Calculated properties

| Formula | Method | Result |
|---|---|---|
| Ru (11-23) grain boundary | PET-MAD (a learned potential) | boundary energy 1.62 J/m²; excess volume 0.303 Å |
| Ir Σ9(114) grain boundary | PET-MAD (a learned potential) | boundary energy 1.49 J/m²; excess volume 0.258 Å |
| Σ = 7 (111) twist boundary in Cu | PET-MAD (a learned potential) | boundary energy 0.37 J/m²; excess volume 0.112 Å |
| Mo Σ13(134) CSL boundary | r²SCAN | boundary energy 1.95 J/m²; excess volume 0.276 Å; specific resistance 0.7552 fΩ m² |
| Co Σ3(111) grain boundary | r²SCAN | boundary energy 0.151 J/m²; excess volume -0.0170 Å; specific resistance 0.2163 fΩ m² |